First-principles data

At the r2SCAN level, SrCa4Ir (C2/c) shows a mass per unit volume of 3.10 g cm⁻³, an E_coh of 3.03 eV/atom and a D(EF) of 0.664 per eV per atom.

At the vdW-DF3-opt2 level, TaS3 (tantalum trisulphide) (P-1) shows a mass per unit volume of 6.14 g cm⁻³, an E_compound − E_competing phases of 85 meV atom⁻¹ and a D(EF) of 0.19 per eV per atom. Measurements on TaS3 (monoclinic, P21/m) find a density of 6.2 g/cm³ (X-ray diffraction).

At the r2SCAN+U level, α-VO(SO4) (P4/n) shows a mass per unit volume of 3.40 g cm⁻³. Experimentally, VO(SO4) (P4/n) has a density of 3.36 g/cm³ (α, powder, X-ray density).

According to r2SCAN, NaAg3Sc4S8 (C2) has a mass per unit volume of 4.09 g cm⁻³, an E_compound − E_competing phases of 0 meV atom⁻¹ and an E_coh of 4.66 eV/atom.

At the r2SCAN level, ordered Cs0.5Rb0.5Au (Fm-3m) shows a mass per unit volume of 6.84 g cm⁻³.

At the r2SCAN level, KYHf3CN4 (R3m) shows a mass per unit volume of 8.82 g cm⁻³, an E_compound − E_competing phases of 48 meV atom⁻¹ and an E_coh of 6.63 eV/atom.

According to r2SCAN, Sc2B2O (R-3m) has a mass per unit volume of 4.07 g cm⁻³, an E_compound − E_competing phases of -46 meV atom⁻¹, an E_coh of 6.53 eV/atom and a D(EF) of 0.25 per eV per atom.

According to r2SCAN, SrBi2S4 (Pnma) (ISPIN = 1) has a mass per unit volume of 5.37 g cm⁻³ and an E_coh of 3.54 eV/atom.

According to r2SCAN, NaCaTa2O6 (Pmn2_1) has a mass per unit volume of 7.22 g cm⁻³, an E_compound − E_competing phases of 25 meV atom⁻¹, an E_coh of 6.64 eV/atom and a D(EF) of 0.20 per eV per atom.

At the r2SCAN+D4 level, AlBSe3 (Cc) shows a mass per unit volume of 4.37 g cm⁻³ and an E_compound − E_competing phases of 102 meV atom⁻¹.

At the r2SCAN level, Sc3BiN (Pm-3m) shows a mass per unit volume of 6.58 g cm⁻³, an E_compound − E_competing phases of 159 meV atom⁻¹, an E_coh of 4.94 eV/atom and a D(EF) of 0.76 per eV per atom.

According to r2SCAN, Mg4Ti3TaN8 (R-3m) has a mass per unit volume of 5.57 g cm⁻³, an E_compound − E_competing phases of 6 meV atom⁻¹, an E_coh of 5.72 eV/atom and a D(EF) of 0.17 per eV per atom.

According to r2SCAN+D4, AuSb4Te7 (P-3m1) has a mass per unit volume of 6.99 g cm⁻³, an E_compound − E_competing phases of 24 meV atom⁻¹ and a D(EF) of 0.28 per eV per atom.

According to r2SCAN+U, Hf2TiO6 (P4_2/mnm) has a mass per unit volume of 7.81 g cm⁻³ and an E_compound − E_competing phases of 47 meV atom⁻¹.

According to r2SCAN, Ca2Nb2O6F (I4_122) has a mass per unit volume of 4.47 g cm⁻³, an E_compound − E_competing phases of 62 meV atom⁻¹, an E_coh of 6.40 eV/atom and a D(EF) of 0.23 per eV per atom.

According to PBEsol, antiperovskite Sc3InB has a mass per unit volume of 4.34 g cm⁻³, an E_compound − E_competing phases of 112 meV atom⁻¹ and a D(EF) of 1.01 per eV per atom.

According to optB88-vdW, AcTa2O6 (P4/mmm) has a mass per unit volume of 8.75 g cm⁻³, an E_compound − E_competing phases of 34 meV atom⁻¹ and a D(EF) of 0.35 per eV per atom.

According to r2SCAN, orthorhombic lead hafnium oxide (Pbam) has a mass per unit volume of 10.22 g cm⁻³, an E_compound − E_competing phases of 19 meV atom⁻¹ and an E_coh of 6.30 eV/atom.

According to r2SCAN, TmCuO2 (R-3m) has a mass per unit volume of 7.54 g cm⁻³ and an E_compound − E_competing phases of 26 meV atom⁻¹.

At the r2SCAN level, Ga2Al3O8 (C2/m) shows a mass per unit volume of 4.57 g cm⁻³, an E_compound − E_competing phases of 93 meV atom⁻¹, an E_coh of 5.62 eV/atom and a D(EF) of 0.25 per eV per atom.

At the r2SCAN level, RhIr4 (Immm) shows a mass per unit volume of 20.55 g cm⁻³, an E_compound − E_competing phases of 5 meV atom⁻¹, an E_coh of 6.77 eV/atom and a D(EF) of 0.99 per eV per atom.

According to r2SCAN+U, Ag2Mg2Fe(PO4)3 (C2/c) has a mass per unit volume of 4.58 g cm⁻³ and an E_compound − E_competing phases of -1 meV atom⁻¹.

According to r2SCAN+U, Na2BaCoO4 (I-42m) has a mass per unit volume of 4.30 g cm⁻³ and an E_compound − E_competing phases of 31 meV atom⁻¹.

At the r2SCAN+rVV10 level, Sr4Ga8Ge15 (I-42m) shows a mass per unit volume of 5.57 g cm⁻³, an E_compound − E_competing phases of -5 meV atom⁻¹ and an E_coh of 3.78 eV/atom. When Sr4Ga8Ge15 (type-I clathrate, Pm-3n) is measured, the density is 5.36 g/cm³.